Calculated properties

SnZnPAs (space group P3m1) by PBEsol -> modulus of rigidity (Hill average) 31.91 GPa, VRH Young's modulus 81.63 GPa, C11 120.3 GPa, C12 45.81 GPa, C13 25.31 GPa, C33 122.3 GPa
rock salt NaCl (space group Fm-3m), uniaxial strain ε = +2% along [001] by PET-MAD-S 1.6 (machine-learned potential) -> strain-induced change in total energy 1.405 meV/atom, uniaxial stress (tension positive) 0.984 GPa
CsCdF2I (space group Pmmm), +0.5% biaxial strain in the (001) plane by PBE -> volume 27.9 Å3/atom
In2SeS (space group R3m), (0001) biaxial strain, ε = +0.75% by PBE+D3(BJ) -> computed smallest direct gap 0.347 eV
CaCdS2O8 (space group Amm2), -1.2% uniaxial strain along [100] by PBEsol -> computed bandgap 3.57 eV
AlMn2ScC (space group P4/mmm), opposite spins on successive (110) layers by PBEsol -> computed bandgap 0.00 eV
VHfO4 (space group Pc) by PBE -> magnetic moment 0.17 μB per atom
GeSi3C3Sn (space group C2), under biaxial strain of +4.5% in the (001) plane, other dimensions fixed by PBEsol0 (remark: doubtful: the step to a band edge, which was taken from another method's bands, may not hold here) -> computed smallest direct gap 1.696 eV